[PBEsol] FrCsMnF5 in Pmmm: enthalpy of formation = -2.68 eV/atom
[vdW-DF3-opt1] Zr3TiBi4 in P3m1: enthalpy of formation = -0.28 eV/atom
[r2SCAN] Cd2La2Ge in Cmcm: enthalpy of formation = -0.58 eV/atom
[PBEsol] Ni8AuCoSn2 in P3m1: enthalpy of formation = -0.03 eV/atom
[LAK] CsCl-type LaSb in Pm-3m: enthalpy of formation = -1.08 eV/atom; vs measured: LaSb (NaCl type, Fm-3m): formation enthalpy = -70.8 kcal/mol, or -1.54 eV/atom
[SCAN] Pd2AuTl in P42/mmc (remark: doubtful: it includes the strain energy of another functional's geometry): enthalpy of formation = -0.14 eV/atom
[PBEsol] SrHOCl in P3m1: enthalpy of formation = -2.17 eV/atom
[PET-OMAD-S (machine-learned potential)] In3Pt4Ge in I4/mmm (remark: doubtful: it relaxed to a cell whose proportions differ from the given one's by over 8%): enthalpy of formation = -0.30 eV/atom
[TM] CsHg2TlTe4 in I222: enthalpy of formation = -0.32 eV/atom
[LDA] Sn2HgSe3 in I4/mmm: enthalpy of formation = -0.34 eV/atom
[optB88-vdW] MoTa3C4 in Pm-3m: enthalpy of formation = -0.55 eV/atom
[MS-B86bl] Sn2TaZrTe8 in P2/m (remark: doubtful: it includes the strain energy of another functional's geometry): enthalpy of formation = -0.34 eV/atom
[HSE06] La3S4 in R-3m (remark: doubtful: it includes the strain energy of another functional's geometry): enthalpy of formation = -2.26 eV/atom; vs measured: La3S4 (I-43d): formation enthalpy = -401 kcal/mol (298 K)
[PBEsol] AlCr3Y2 in R-3m: enthalpy of formation = 0.18 eV/atom
[MACE-MPA-0 (machine-learned potential)] Al4NiLa2Ge2 in I4/mmm: enthalpy of formation = -0.63 eV/atom
[r²SCAN+D3(BJ)] Ti6P3Se4S2 in C2/m: enthalpy of formation = -1.35 eV/atom